Simulation summary

Crystal; Symmetry; Case; Theory; Result
monoclinic GeSi₂; Cm; ε_[100] = -2%, uniaxial; HSE06@PBE; calculated lowest direct band-gap energy E_dir 0.937 eV
MgB2Br8; P-3m1; -; PBE+D3(BJ); "a-axis lattice constant 6.889 Å; cell length c 8.091 Å; density 3.421 g/cm3; average nearest-neighbor distance ⟨dNN⟩ 2.078 Å"
cubic CdSc₂O₄; Fd3̄m; -; r2SCAN meta-GGA; calculated lowest direct band-gap energy E_dir 3.283 eV
rhombohedral ordered MgS₀.₈Se₀.₂; R3m; -; vdW-DF-cx; formation enthalpy -1.55 eV/atom
orthorhombic TlIn₃PAs₃; Amm2; -; GFN1-xTB (tight binding); incompressibility 52 GPa
monoclinic ordered Hf₀.₂₅Ti₀.₇₅Si; P2₁/m; ε_[100] = -0.75%, uniaxial; DFT (PBEsol); near-Fermi-level density of states (DOS, window half-width ≈ 0.4 eV) 0.390 states/eV per atom
monoclinic ordered TiGe₀.₅Si₁.₅; C2; -; DFT-LDA; formation enthalpy -0.61 eV/atom
Pr2CuS4; I4/mmm; at 3 GPa; DFT (PBEsol); "a-axis lattice constant 4.303 Å; cell length c 14.75 Å; density 5.760 g/cm3; average nearest-neighbor distance ⟨dNN⟩ 2.462 Å; shortest Pr–neighbor distance in the first coordination shell 2.710 Å; maximum first-shell Pr–neighbour separation r_max 3.120 Å"